| compound | system | method | remark | enthalpy change from the free reactants at 298 K [kJ/mol] |
|---|---|---|---|---|
| intermediate of the gas-phase ligand exchange Sc(MeCp)3 + Al(CH3)3 → Sc(MeCp)2(CH3) + Al(MeCp)(CH3)2 | spin singlet, original and newly formed bonds coexisting | PBE0-D3(BJ)//ωB97X-D3(BJ) | not checked against measurements | -51.7 |